Simulation summary

Within CHGNet 0.3.0 (machine-learned potential), cubic perovskite potassium niobium oxide ((001) biaxial strain, ε = +1.5%) is found to have a strain energy E$_{s}$ of 7.053 meV per atom and a mean biaxial stress (tension positive) of 5.483 GPa.
SmCo2Al3 (P6/mmm) (+0.5% biaxial strain in the (0001) plane) was studied in SevenNet-l3i5 (machine-learned potential), where its strain energy E$_{s}$ equals 0.448 meV per atom and its mean biaxial stress (tension positive) equals 0.878 GPa.
Within optB88-vdW, a sheet of CuGaBr4 (+2% biaxial strain in its plane) is found to have a strain energy E$_{s}$ of 4.729 meV per atom and an avg. in-plane σ$_{2D}$ (tension > 0) of 0.859 N/m.
ordered Si$_{0.125}$Ge$_{0.875}$ (P-43m) ((110) biaxial strain, ε = -2%) was studied in GFN1-xTB (tight binding), where its strain energy E$_{s}$ equals 8.063 meV per atom and its mean biaxial stress (tension positive) equals -2.691 GPa.
Within PET-OMat-S+D3(BJ) (machine-learned potential), disodium oxide (Fm-3m) (-1.2% [111] uniaxial strain) is found to have a strain energy E$_{s}$ of 0.425 meV per atom and a uniaxial stress (+ tensile, − compressive) of -0.835 GPa.
Within PET-OMat-S (machine-learned potential), InAlO$_{3}$ (R3c) ((0001) biaxial strain, ε = +1%) is found to have a strain energy E$_{s}$ of 2.766 meV per atom and a mean biaxial stress (tension positive) of 4.130 GPa.
L12 Fe3Ni (Pm-3m) (+1% uniaxial strain along [001], other dimensions held) was studied in MACE-MPA-0 (machine-learned potential), where its strain energy E$_{s}$ equals 0.562 meV per atom and its uniaxial stress (+ tensile, − compressive) equals 1.546 GPa.
Within DFT (PBE), ordered In$_{0.75}$Ga$_{0.25}$Sb (Cm) (biaxially strained by -1.5% in the (001) plane, cell otherwise fixed) is found to have a strain energy E$_{s}$ of 4.584 meV per atom and a mean biaxial stress (tension positive) of -1.436 GPa.
PtPdGeSi (P2$_{1}$/m) ((001) biaxial strain, ε = +1%) was studied in PET-OMat-S (machine-learned potential), where its strain energy E$_{s}$ equals 1.879 meV per atom and its mean biaxial stress (tension positive) equals 1.867 GPa.
Within DFT (PBEsol), ScInN2 (R-3m) (-2.4% biaxial strain in the (0001) plane) is found to have a strain energy E$_{s}$ of 20.42 meV per atom and a mean biaxial stress (tension positive) of -11.69 GPa.
Mg$_{2}$TiGeO$_{6}$ (R3) ((0001) biaxial strain, ε = +1.2%) was studied in DFT (PBEsol), where its strain energy E$_{s}$ equals 3.378 meV per atom and its mean biaxial stress (tension positive) equals 4.816 GPa.
Within PET-OMat-S+D3(BJ) (machine-learned potential), olivine-type magnesium thioaluminate ((010) biaxial strain, ε = +0.75%) is found to have a strain energy E$_{s}$ of 0.946 meV per atom and a mean biaxial stress (tension positive) of 1.095 GPa.